At the DFT-HSE06 level, trigonal Ta2TiSi2C5 [P3m1] (P3m1 configuration, 30% heteroatomic pairs) (remark: doubtful: it includes the strain energy of another functional's geometry) shows a formation energy of -0.1 eV per atom.
According to vdW-DF-C09, Hf2VS4Te2 [P3m1] (remark: doubtful: it includes the strain energy of another functional's geometry) has a formation energy of -1.3 eV per atom.
According to r2SCAN+rVV10, monoclinic C2H6N4Se2 [P2_1/c] has a formation energy of 0.0 eV per atom.
At the PET-OMAD-S+D3(BJ) (machine-learned potential) level, tetragonal Ba4AsTe2Br [I4/mmm] shows a formation energy of -1.7 eV per atom.
At the DFT-r2SCAN level, tetragonal AgAlTiO4 [I-4] shows a formation energy of -2.5 eV per atom.
According to HSE06+D3(BJ), C12H4I4O2S4 [P-1] has a formation energy of 0.0 eV per atom.
According to DFT-PBEsol, Ni2Au [P-3m1] has a formation energy of 0.2 eV per atom.
According to r2SCAN+rVV10, orthorhombic Cd2SnCuS4 [Imm2] has a formation energy of -0.3 eV per atom.